- InGe2NbO8 in I-4m2: DFT (PBEsol) elastic stiffness c33 431.0 GPa, elastic stiffness c44 71.22 GPa, νH 0.332, polycrystalline longitudinal sound velocity 7.273 km s⁻¹, transverse sound velocity vt of the polycrystalline aggregate 3.647 km s⁻¹, Debye characteristic temperature from elastic data 540.5 K
- Zr2CrAu in Fm-3m: DFT (PBEsol) elastic stiffness c44 43.72 GPa, νH 0.390, polycrystalline longitudinal sound velocity 4.499 km s⁻¹, transverse sound velocity vt of the polycrystalline aggregate 1.913 km s⁻¹, Debye characteristic temperature from elastic data 246.6 K